We ran r2SCAN+rVV10 on an isolated Ir adatom at the B-type step (triangular microfacet) on Mg(0001) (remark: the adatom is metastable, as it's lower once it enters or rearranges the surface) and found that its nearest-neighbour distance to Mg at the foot of the step is 2.44 angstrom and its unsigned Hirshfeld atomic spin moment at the foot of the step is 0.00 μB.